Within PBEsol, tolovkite (IrSbS) is found to have a theoretical band gap of 1.27 eV.

trigonal In2GaP3 (P3m1, trigonal) ((0001) in-plane biaxial strain of -1.5%) was studied in vdW-DF2, where its energy relative to the unstrained cell equals 4.472 meV/atom and its mean in-plane stress, positive in tension equals -1.818 GPa.

Within PET-MAD-S 1.6 (machine-learned potential), trigonal CsNaSeF6 (P312, trigonal) ((0001) in-plane biaxial strain of -2%) is found to have an energy relative to the unstrained cell of 2.072 meV/atom and a mean in-plane stress, positive in tension of -0.844 GPa.

triclinic ordered Au5Sn0.5Ge0.5 (P-1, triclinic) was studied in HSE06, where its formation energy equals 0.03 eV/atom.

Within PET-OMat-S (machine-learned potential), tetragonal Pd10CoNi (I4/mmm, tetragonal) (remark: without LO-TO splitting) is found to have a highest zone-center phonon of 231 cm-1.

Within r2SCAN, tetragonal SnGe4C (I-4m2, tetragonal) is found to have a formation energy of 0.51 eV/atom.

CaNiZnSi2 (I-4m2) was studied in LDA, where its volume equals 15.4 Å³/atom.

Within r²SCAN+SOC, orthorhombic TaTiRu3 (Cmcm, orthorhombic) is found to have a theoretical band gap of 0.00 eV.